Relaxed structures from a DFT study of In on P's site near the interface of Al2O3 on In-terminated InP(001)

They can include metastable forms and reference structures, such as a clean host or a free molecule. Learned potentials proposed many of the starting structures, and made any amorphous part.

A periodic cell (Al58H2In57O98P47, charge +1, net moment 1 μB), relaxed in HSE06:
262
Lattice="11.8136 0 0 0 11.8136 0 0.3338 0.4991 31.6408" pbc="T T T"
In 0.521 0.165 0.039
In 8.988 3.068 0.129
O 7.862 10.832 0.092
In 2.735 3.322 0.196
In 11.502 6.33 0.156
In 6.068 0.045 0.414
In 8.929 9.251 0.881
In 2.945 9.117 0.963
P 4.529 4.767 1.482
P 7.417 1.788 1.689
P 10.294 4.665 1.681
P 1.528 1.738 1.817
P 1.365 7.449 1.828
P 7.34 7.49 1.757
P 10.634 10.837 1.83
P 4.553 10.656 2.036
In 5.857 3.277 3.076
In 3.121 6.109 3.133
In 8.972 0.349 3.2
In 11.829 3.246 3.177
In 8.874 6.107 3.24
In 6 9.004 3.328
In 0.053 9.176 3.256
In 2.967 0.356 3.358
P 1.63 4.667 4.603
P 4.536 1.792 4.728
P 7.32 4.662 4.672
P 4.428 7.62 4.748
P 10.4 7.636 4.658
P 7.514 10.582 4.672
P 10.354 1.855 4.79
P 1.539 10.605 4.781
In 0.26 6.275 6.047
In 5.955 0.187 6.128
In 11.823 0.279 6.187
In 8.59 3.103 6.2
In 3.004 3.219 6.184
In 5.898 6.122 6.185
In 8.971 9.107 6.159
In 3.028 9.153 6.227
In 10.533 4.599 7.507
P 7.421 7.63 7.619
P 7.327 1.593 7.741
P 1.534 1.718 7.677
P 4.464 4.66 7.699
P 1.6 7.68 7.685
P 4.511 10.589 7.686
P 10.392 10.578 7.676
In 11.867 9.094 9.124
In 3.002 0.213 9.172
In 8.915 0.196 9.173
In 5.891 3.145 9.162
In 3.006 6.145 9.153
In 5.947 9.1 9.175
In 0.178 3.025 9.404
In 8.619 6.301 9.38
P 4.504 7.577 10.647
P 10.418 7.567 10.62
P 1.5 10.554 10.64
P 10.378 1.615 10.725
P 4.454 1.687 10.669
P 7.374 4.59 10.69
P 1.565 4.693 10.696
P 7.45 10.532 10.655
In 5.985 0.233 12.118
In 2.972 9.042 12.072
In 8.911 9.049 12.135
In 3.012 3.178 12.155
In 8.945 3.177 12.151
In 5.944 6.127 12.2
In 11.862 6.109 12.192
In 11.87 11.969 12.22
P 4.463 10.522 13.481
P 7.45 1.734 13.587
P 1.496 1.751 13.612
P 4.481 4.626 13.637
P 1.517 7.624 13.632
P 7.496 7.556 13.647
P 10.349 10.495 13.646
P 10.397 4.627 13.656
In 3.039 12.037 14.931
In 5.99 9.153 14.976
In 8.908 0.259 15.08
In 5.954 3.15 15.114
In 2.989 6.103 15.076
In 11.842 3.17 15.202
In 8.953 6.061 15.199
In 11.777 8.999 15.159
P 4.606 7.571 16.439
P 1.414 10.725 16.383
P 4.632 1.451 16.469
P 7.275 10.742 16.473
P 1.557 4.681 16.608
P 10.395 1.622 16.652
P 7.432 4.564 16.654
P 10.491 7.429 16.754
In 2.97 9.099 17.46
In 8.81 9.096 17.552
In 3.035 2.914 17.675
In 6.31 6.42 17.977
In 0.314 0.422 18.189
In 8.829 2.952 18.177
O 1.477 7.945 18.355
In 6.032 0.327 18.483
In 0.491 6.149 18.492
O 7.276 8.101 18.595
O 1.481 2.022 18.781
O 7.75 1.385 19.15
O 4.411 3.304 19.162
H 9.61 4.026 19.276
O 2.675 10.124 19.303
O 8.608 10.218 19.351
O 3.322 5.966 19.676
Al 1.296 8.988 19.748
O 4.295 0.667 19.757
O 5.623 10.251 19.802
O 0.659 4.576 19.919
Al 7.12 9.282 19.921
Al 4.546 4.805 20.013
O 6.019 5.811 19.962
O 11.405 9.332 19.994
O 11.501 11.779 20.094
Al 1.084 2.899 20.249
Al 10.074 10.643 20.332
Al 3.955 10.833 20.328
O 11.699 6.925 20.619
Al 4.345 2.215 20.756
Al 7.922 1.405 20.967
O 11.368 2.451 21.004
O 6.212 2.166 21.125
O 2.234 8.31 21.095
O 2.559 2.913 21.231
Al 3.033 6.782 21.154
O 9.485 0.432 21.334
Al 0.391 5.476 21.406
O 7.114 8.216 21.377
Al 6.153 6.698 21.537
Al 10.934 8.32 21.495
O 4.707 3.994 21.593
O 9.531 9.517 21.593
O 8.492 3.046 21.692
Al 11.329 0.788 21.808
O 3.146 10.63 21.98
Al 10.215 3.24 22.134
Al 6.653 3.658 22.127
O 2.056 5.626 22.139
O 4.492 6.883 22.133
O 7.261 11.947 22.144
O 4.236 1.144 22.344
O 10.869 4.871 22.405
O 1.201 0.889 22.548
O 6.871 5.423 22.546
Al 3.016 4.057 22.597
O 9.825 7.368 22.624
Al 2.123 9.239 22.619
Al 8.433 8.55 22.674
O 0.306 9.038 22.672
Al 5.909 1.054 22.82
Al 8.908 11.509 23.013
Al 2.811 12.11 23
O 10.804 11.444 23.199
O 10.927 2.275 23.441
O 6.451 2.659 23.571
Al 10.189 6.011 23.654
O 1.562 3.707 23.766
O 2.847 8.086 23.777
O 8.502 9.967 23.846
O 4.097 4.733 23.874
Al 0.987 2.021 23.954
Al 3.774 6.546 23.976
O 7.564 7.696 24.017
Al 11.733 10.206 23.968
O 8.771 1.101 24.159
Al 7.164 6.01 24.246
O 1.751 10.318 24.219
O 8.868 5.189 24.446
O 2.741 1.21 24.544
O 6.097 0.425 24.59
O 11.667 6.346 24.593
Al 7.271 1.729 24.801
Al 1.133 5.093 24.866
O 5.273 6.837 24.855
Al 10.229 1.641 25.106
Al 2.363 8.959 25.238
Al 8.134 8.952 25.283
O 12.014 1.431 25.415
Al 4.982 4.543 25.388
O 6.72 4.753 25.414
O 2.567 5.944 25.383
O 10.961 9.561 25.407
O 6.325 9.57 25.584
O 9.407 7.588 25.746
Al 8.454 4.132 25.898
Al 11.324 7.762 25.866
O 10.154 3.324 25.975
Al 5.374 8.165 26.042
Al 3.647 1.392 26.06
O 4.558 2.961 26.134
Al 6.043 11.243 26.064
O 7.773 2.498 26.242
O 3.695 8.747 26.349
O 1.209 8.311 26.372
O 9.69 0.472 26.497
O 0.998 4.284 26.452
O 4.534 11.822 26.748
O 8.559 9.725 26.885
Al 10.235 10.522 26.875
Al 0.713 0.982 26.996
O 4.462 5.323 27.008
Al 2.58 5.088 27.139
Al 11.369 3.596 27.235
O 11.06 6.544 27.196
Al 9.296 6.651 27.231
O 6.531 7.462 27.239
O 12.029 11.181 27.231
O 2.353 1.442 27.306
O 8.61 5.057 27.434
O 6.9 12.093 27.41
Al 8.387 1.298 27.591
Al 2.567 8.088 27.735
Al 4.777 3.651 27.89
O 11.509 2.006 28.047
O 1.898 6.429 28.107
Al 7.641 8.864 28.243
Al 5.525 6.332 28.253
O 3.037 3.799 28.371
O 10.789 9.437 28.412
O 4.128 7.553 28.527
Al 5.354 12.184 28.526
O 4.856 2.087 28.629
O 6.128 4.635 28.639
Al 12.057 6.141 28.551
O 6.084 9.694 28.628
O 8.822 7.482 28.655
O 8.539 2.69 28.754
O 11.641 4.44 28.812
O 1.975 9.535 28.841
Al 0.384 10.378 28.762
Al 3.038 1.931 28.93
Al 7.856 4.264 28.897
O 9.181 12.141 29.043
O 3.661 11.96 29.327
Al 10.633 1.233 29.41
Al 5.152 8.564 29.549
Al 9.995 8.413 29.664
O 11.45 7.114 29.808
O 8.463 9.55 29.753
O 6.09 7.101 29.921
Al 3.001 10.515 29.946
O 11.774 11.725 29.89
Al 8.005 11.21 29.972
O 6.415 12.044 30.016
O 1.717 2.163 30.143
Al 0.544 3.504 30.158
O 8.11 4.84 30.609
O 10.887 2.5 30.718
O 4.149 9.385 30.691
H 4.263 2.994 30.874
O 1.26 4.742 31.189
O 10.379 8.474 31.419
O 2.109 10.863 31.416
In 6.796 6.227 31.614

A periodic cell (Al58H2In57O98P47, net moment 2 μB), relaxed in HSE06:
262
Lattice="11.8136 0 0 0 11.8136 0 0.3338 0.4991 31.6408" pbc="T T T"
In 0.522 0.149 0.051
In 8.992 3.07 0.144
O 7.866 10.818 0.095
In 2.751 3.317 0.215
In 11.494 6.334 0.165
In 6.074 0.036 0.422
In 8.927 9.232 0.898
In 2.944 9.108 0.97
P 4.541 4.758 1.492
P 7.422 1.779 1.688
P 10.299 4.662 1.689
P 1.536 1.727 1.813
P 1.369 7.436 1.829
P 7.336 7.479 1.769
P 10.644 10.806 1.82
P 4.556 10.646 2.035
In 5.882 3.279 3.1
In 3.12 6.094 3.147
In 8.978 0.315 3.186
In 11.833 3.227 3.188
In 8.876 6.099 3.264
In 5.996 8.996 3.349
In 0.051 9.154 3.274
In 2.975 0.349 3.367
P 1.631 4.651 4.606
P 4.548 1.786 4.727
P 10.36 1.794 4.746
P 7.347 4.646 4.702
P 10.402 7.622 4.677
P 7.517 10.574 4.674
P 4.43 7.602 4.758
P 1.551 10.586 4.776
In 5.973 0.196 6.144
In 0.239 6.215 6.082
In 11.829 0.258 6.184
In 8.698 3.085 6.197
In 3.014 3.212 6.191
In 5.929 6.131 6.211
In 3.033 9.142 6.244
In 8.95 9.084 6.183
In 10.439 4.708 7.618
P 7.349 1.621 7.734
P 1.56 1.685 7.661
P 4.467 4.665 7.703
P 1.585 7.677 7.685
P 7.395 7.658 7.66
P 4.514 10.597 7.686
P 10.387 10.573 7.679
In 11.85 9.083 9.145
In 3.012 0.214 9.171
In 8.91 0.205 9.172
In 5.92 3.176 9.175
In 2.997 6.151 9.154
In 5.94 9.109 9.181
In 0.166 3.031 9.307
In 8.745 6.217 9.273
P 1.491 10.572 10.638
P 10.377 1.647 10.704
P 4.451 1.711 10.661
P 1.532 4.694 10.672
P 7.361 4.654 10.699
P 4.484 7.596 10.653
P 10.378 7.623 10.663
P 7.434 10.556 10.663
In 5.974 0.259 12.113
In 2.992 3.203 12.132
In 8.921 3.209 12.114
In 2.954 9.059 12.069
In 8.899 9.082 12.146
In 5.934 6.146 12.194
In 11.84 6.139 12.159
In 11.851 11.996 12.201
P 4.451 10.54 13.479
P 1.487 1.768 13.604
P 7.447 1.759 13.581
P 4.458 4.647 13.634
P 10.386 4.644 13.64
P 1.502 7.635 13.631
P 7.48 7.582 13.656
P 10.334 10.535 13.659
In 3.026 0.241 14.922
In 5.973 9.17 14.972
In 8.897 0.292 15.082
In 5.937 3.168 15.093
In 2.972 6.117 15.07
In 11.762 9.019 15.142
In 11.829 3.191 15.18
In 8.941 6.074 15.18
P 4.594 7.583 16.439
P 1.403 10.738 16.382
P 4.625 1.467 16.462
P 7.265 10.758 16.474
P 7.419 4.577 16.645
P 1.543 4.692 16.607
P 10.386 1.652 16.655
P 10.479 7.442 16.747
In 2.955 9.108 17.451
In 8.798 9.105 17.54
In 3.028 2.928 17.665
In 6.3 6.43 17.967
In 0.302 0.44 18.175
In 8.815 2.975 18.171
O 1.475 7.944 18.361
In 6.029 0.336 18.465
In 0.461 6.16 18.474
O 7.273 8.104 18.595
O 1.484 2.026 18.781
O 7.748 1.393 19.147
O 4.406 3.304 19.161
H 9.579 4.043 19.292
O 2.675 10.124 19.307
O 8.609 10.218 19.352
O 3.332 5.968 19.677
Al 1.299 8.99 19.749
O 4.299 0.666 19.756
O 5.621 10.247 19.81
O 0.657 4.582 19.913
Al 7.119 9.284 19.919
Al 4.553 4.805 20.009
O 6.025 5.811 19.96
O 11.411 9.336 20.003
O 11.498 11.782 20.086
Al 1.085 2.907 20.243
Al 10.076 10.642 20.328
Al 3.959 10.831 20.325
O 11.69 6.927 20.619
Al 4.344 2.215 20.749
Al 7.923 1.406 20.96
O 11.372 2.454 21.005
O 6.213 2.166 21.125
O 2.233 8.309 21.098
O 2.558 2.916 21.23
Al 3.037 6.783 21.151
O 9.487 0.433 21.333
Al 0.391 5.479 21.399
O 7.117 8.215 21.378
Al 6.155 6.697 21.533
Al 10.935 8.322 21.497
O 4.709 3.995 21.591
O 9.532 9.52 21.596
O 8.493 3.045 21.694
Al 11.332 0.786 21.798
O 3.147 10.631 21.982
Al 10.217 3.24 22.134
Al 6.653 3.657 22.125
O 2.056 5.627 22.136
O 4.494 6.884 22.135
O 7.263 11.947 22.14
O 4.237 1.148 22.341
O 10.871 4.872 22.403
O 1.202 0.888 22.545
O 6.873 5.423 22.546
Al 3.017 4.058 22.593
O 9.825 7.37 22.627
Al 2.125 9.239 22.621
Al 8.433 8.55 22.672
O 0.307 9.035 22.677
Al 5.911 1.055 22.813
Al 8.911 11.507 23.008
Al 2.814 12.114 22.995
O 10.807 11.443 23.195
O 10.928 2.279 23.443
O 6.453 2.657 23.57
Al 10.192 6.01 23.653
O 1.564 3.706 23.764
O 2.849 8.085 23.778
O 8.501 9.966 23.845
O 4.098 4.732 23.872
Al 0.985 2.02 23.952
Al 3.775 6.544 23.974
O 7.565 7.693 24.017
Al 11.734 10.206 23.969
O 8.775 1.097 24.156
Al 7.17 6.006 24.244
O 1.751 10.315 24.222
O 8.872 5.186 24.445
O 2.742 1.209 24.54
O 6.099 0.421 24.583
O 11.668 6.343 24.594
Al 7.274 1.723 24.796
Al 1.134 5.089 24.866
O 5.271 6.834 24.857
Al 10.23 1.638 25.106
Al 2.363 8.957 25.24
Al 8.135 8.949 25.281
O 12.015 1.424 25.413
Al 4.983 4.544 25.387
O 6.723 4.751 25.412
O 2.568 5.94 25.382
O 10.961 9.557 25.407
O 6.324 9.565 25.581
O 9.409 7.583 25.746
Al 8.456 4.128 25.899
Al 11.325 7.758 25.868
O 10.157 3.322 25.976
Al 5.374 8.161 26.045
Al 3.648 1.389 26.059
O 4.56 2.959 26.129
Al 6.044 11.24 26.059
O 7.776 2.493 26.235
O 0.998 4.278 26.45
O 1.209 8.306 26.372
O 3.694 8.744 26.351
O 9.691 0.467 26.495
O 4.535 11.817 26.741
O 8.559 9.722 26.88
Al 10.236 10.518 26.876
Al 0.714 0.976 26.996
O 4.463 5.319 27.006
Al 2.582 5.082 27.139
Al 11.372 3.592 27.238
O 11.062 6.538 27.198
Al 9.298 6.645 27.231
O 6.533 7.455 27.237
O 12.032 11.174 27.229
O 2.355 1.435 27.303
O 8.61 5.053 27.434
O 6.902 12.089 27.405
Al 8.388 1.293 27.591
Al 2.568 8.082 27.737
Al 4.778 3.644 27.888
O 11.506 1.998 28.042
O 1.899 6.424 28.104
Al 7.639 8.862 28.239
Al 5.528 6.326 28.256
O 3.039 3.791 28.364
O 10.79 9.432 28.409
O 4.131 7.545 28.525
Al 5.359 12.175 28.527
O 4.857 2.078 28.622
O 6.128 4.629 28.637
Al 12.06 6.135 28.557
O 6.075 9.686 28.615
O 8.532 2.686 28.745
O 8.821 7.479 28.65
O 11.648 4.433 28.814
O 1.977 9.528 28.839
Al 0.387 10.372 28.762
Al 3.039 1.923 28.932
Al 7.856 4.26 28.903
O 9.186 12.14 29.044
O 3.666 11.949 29.323
Al 10.641 1.228 29.415
Al 5.154 8.556 29.549
Al 9.992 8.409 29.663
O 8.46 9.549 29.739
O 11.457 7.114 29.808
O 6.095 7.095 29.919
Al 3.005 10.506 29.948
O 11.778 11.716 29.888
Al 8.015 11.209 29.978
O 6.422 12.035 30.015
O 1.711 2.146 30.131
Al 0.552 3.495 30.166
O 8.113 4.837 30.609
O 10.887 2.498 30.716
O 4.152 9.375 30.691
H 4.251 2.989 30.857
O 1.277 4.73 31.186
O 10.361 8.459 31.414
O 2.111 10.85 31.412
In 6.798 6.225 31.625

A periodic cell (Al58H2In57O98P47), relaxed in HSE06:
262
Lattice="11.8136 0 0 0 11.8136 0 0.3338 0.4991 31.6408" pbc="T T T"
In 0.514 0.16 0.052
In 8.979 3.079 0.148
O 7.865 10.835 0.088
In 2.728 3.33 0.204
In 11.484 6.344 0.167
In 6.068 0.044 0.418
In 8.927 9.257 0.9
In 2.939 9.118 0.968
P 4.504 4.783 1.458
P 7.404 1.789 1.69
P 10.287 4.673 1.689
P 7.321 7.506 1.745
P 1.523 1.74 1.815
P 1.354 7.459 1.833
P 10.626 10.849 1.824
P 4.544 10.661 2.035
In 5.815 3.277 3.055
In 3.106 6.109 3.142
In 8.972 0.357 3.216
In 11.812 3.228 3.195
In 8.848 6.12 3.24
In 5.987 9.01 3.341
In 0.046 9.2 3.265
In 2.958 0.359 3.372
P 1.626 4.655 4.596
P 7.256 4.677 4.612
P 10.386 7.657 4.631
P 4.525 1.795 4.734
P 7.506 10.584 4.676
P 10.324 1.856 4.792
P 4.41 7.628 4.753
P 1.529 10.62 4.798
In 0.19 6.227 6.018
In 5.969 0.209 6.146
In 11.822 0.318 6.209
In 2.98 3.206 6.206
In 8.618 3.255 6.18
In 5.894 6.126 6.184
In 8.969 9.106 6.167
In 3.01 9.152 6.25
In 10.505 4.619 7.554
P 7.441 7.606 7.633
P 7.372 1.642 7.698
P 1.504 1.754 7.73
P 4.463 4.66 7.701
P 1.571 7.644 7.663
P 4.516 10.59 7.689
P 10.393 10.585 7.678
In 5.906 3.134 9.144
In 11.869 9.082 9.113
In 2.99 0.227 9.16
In 8.931 0.24 9.164
In 2.998 6.144 9.156
In 5.967 9.097 9.168
In 0.101 3.205 9.402
In 8.656 6.242 9.386
P 4.517 7.579 10.641
P 10.425 7.565 10.631
P 1.507 10.544 10.634
P 7.473 10.542 10.642
P 10.42 1.622 10.729
P 4.47 1.678 10.664
P 7.365 4.575 10.71
P 1.633 4.693 10.758
In 6.001 0.226 12.105
In 8.961 3.155 12.137
In 2.984 9.04 12.062
In 8.926 9.053 12.125
In 3.054 3.168 12.172
In 5.947 6.124 12.197
In 11.891 6.111 12.186
In 11.877 11.966 12.207
P 4.475 10.519 13.479
P 1.514 1.74 13.613
P 7.461 1.726 13.591
P 10.408 4.624 13.646
P 1.533 7.629 13.643
P 7.506 7.558 13.644
P 4.509 4.622 13.664
P 10.362 10.489 13.653
In 3.05 12.028 14.928
In 5.998 9.146 14.969
In 8.919 0.252 15.074
In 5.978 3.143 15.121
In 3 6.097 15.073
In 11.852 3.165 15.182
In 8.964 6.055 15.182
In 11.787 8.997 15.157
P 4.616 7.567 16.443
P 1.423 10.72 16.39
P 4.641 1.448 16.473
P 7.282 10.737 16.473
P 10.404 1.621 16.648
P 1.56 4.676 16.605
P 7.453 4.562 16.66
P 10.495 7.424 16.754
In 2.975 9.09 17.458
In 8.815 9.09 17.546
In 3.038 2.912 17.667
In 6.321 6.414 17.972
In 0.318 0.422 18.182
In 8.844 2.949 18.174
O 1.485 7.933 18.361
In 6.036 0.325 18.47
In 0.477 6.146 18.473
O 7.287 8.092 18.599
O 1.489 2.018 18.783
O 7.753 1.384 19.149
O 4.41 3.299 19.164
H 9.621 4.007 19.293
O 2.682 10.115 19.307
O 8.614 10.213 19.351
O 3.331 5.963 19.678
Al 1.301 8.982 19.746
O 4.302 0.661 19.761
O 5.626 10.242 19.805
O 0.661 4.577 19.915
Al 7.125 9.278 19.917
Al 4.552 4.801 20.01
O 6.026 5.806 19.962
O 11.412 9.332 19.998
O 11.503 11.778 20.092
Al 1.088 2.901 20.244
Al 10.079 10.64 20.329
Al 3.962 10.827 20.327
O 11.695 6.924 20.621
Al 4.346 2.211 20.752
Al 7.924 1.404 20.962
O 11.373 2.45 21.005
O 6.214 2.164 21.125
O 2.233 8.305 21.099
O 2.559 2.912 21.231
Al 3.036 6.779 21.152
O 9.488 0.431 21.333
Al 0.392 5.475 21.401
O 7.118 8.213 21.377
Al 6.155 6.696 21.534
Al 10.937 8.319 21.495
O 4.709 3.993 21.593
O 9.535 9.517 21.594
O 8.493 3.044 21.693
Al 11.332 0.786 21.803
O 3.15 10.628 21.982
Al 10.217 3.237 22.132
Al 6.653 3.656 22.125
O 2.057 5.625 22.138
O 4.494 6.883 22.134
O 7.263 11.945 22.141
O 4.237 1.145 22.345
O 10.871 4.869 22.403
O 1.202 0.886 22.548
O 6.872 5.421 22.546
Al 3.017 4.056 22.595
O 9.825 7.367 22.625
Al 2.124 9.238 22.619
Al 8.434 8.548 22.671
O 0.307 9.036 22.676
Al 5.911 1.053 22.816
Al 8.91 11.507 23.009
Al 2.813 12.11 22.999
O 10.806 11.443 23.197
O 10.927 2.276 23.441
O 6.452 2.657 23.57
Al 10.19 6.008 23.652
O 1.562 3.705 23.765
O 2.847 8.086 23.777
O 8.501 9.965 23.842
O 4.096 4.732 23.872
Al 0.987 2.019 23.954
Al 3.771 6.545 23.975
O 7.562 7.694 24.014
Al 11.733 10.206 23.969
O 8.773 1.098 24.154
Al 7.166 6.008 24.244
O 1.751 10.317 24.22
O 8.868 5.187 24.445
O 2.74 1.21 24.543
O 6.098 0.421 24.584
O 11.665 6.342 24.594
Al 7.272 1.724 24.797
Al 1.131 5.089 24.865
O 5.269 6.836 24.855
Al 10.228 1.64 25.106
Al 2.36 8.958 25.238
Al 8.131 8.95 25.279
O 12.013 1.428 25.414
Al 4.979 4.546 25.388
O 6.719 4.753 25.413
O 2.564 5.942 25.381
O 10.958 9.559 25.406
O 6.32 9.568 25.576
O 9.404 7.586 25.744
Al 8.452 4.131 25.899
Al 11.32 7.76 25.867
O 10.153 3.325 25.972
Al 5.37 8.165 26.042
Al 3.643 1.393 26.062
O 4.555 2.962 26.13
Al 6.039 11.241 26.061
O 7.774 2.496 26.234
O 3.691 8.747 26.349
O 0.995 4.28 26.45
O 1.205 8.309 26.369
O 9.686 0.47 26.492
O 4.529 11.819 26.741
O 8.553 9.726 26.877
Al 10.23 10.522 26.875
Al 0.709 0.981 26.998
O 4.458 5.324 27.005
Al 2.576 5.088 27.141
Al 11.366 3.596 27.236
O 11.057 6.544 27.198
Al 9.294 6.651 27.231
O 6.528 7.459 27.232
O 12.027 11.179 27.229
O 2.349 1.443 27.306
O 8.606 5.058 27.433
O 6.896 12.093 27.403
Al 8.383 1.298 27.59
Al 2.561 8.087 27.737
Al 4.773 3.649 27.889
O 11.498 2.003 28.041
O 1.89 6.429 28.105
Al 7.63 8.867 28.236
Al 5.523 6.333 28.254
O 3.036 3.799 28.367
O 10.782 9.439 28.409
O 4.122 7.549 28.524
Al 5.351 12.178 28.526
O 4.851 2.082 28.62
O 6.123 4.635 28.636
Al 12.051 6.141 28.56
O 8.814 7.486 28.649
O 6.064 9.693 28.603
O 8.523 2.691 28.744
O 11.636 4.439 28.81
O 1.969 9.533 28.838
Al 0.379 10.378 28.763
Al 3.033 1.931 28.936
Al 7.851 4.266 28.902
O 9.18 12.146 29.039
O 3.657 11.957 29.322
Al 10.633 1.234 29.416
Al 5.145 8.565 29.543
Al 9.983 8.419 29.663
O 8.448 9.556 29.736
O 11.442 7.119 29.81
O 6.093 7.108 29.91
Al 2.996 10.514 29.947
O 11.77 11.723 29.888
Al 8.008 11.217 29.975
O 6.412 12.038 30.012
O 1.698 2.157 30.129
Al 0.534 3.503 30.165
O 8.104 4.845 30.607
O 10.873 2.506 30.715
O 4.145 9.384 30.687
H 4.228 2.974 30.865
O 1.255 4.744 31.18
O 10.362 8.483 31.413
O 2.101 10.859 31.411
In 6.788 6.237 31.617
